| formula | space group | functional | result |
|---|---|---|---|
| Ti2MnIr2AgAl2 | P-4m2 | r²SCAN | calculated band gap 0.00 eV |
| trigonal YSc3C2S2 | No. 156 | r2SCAN shifted to the HSE06 gap | refractive index at 589 nm (across c) 3.50; refractive index at 589 nm (along c) 3.84 |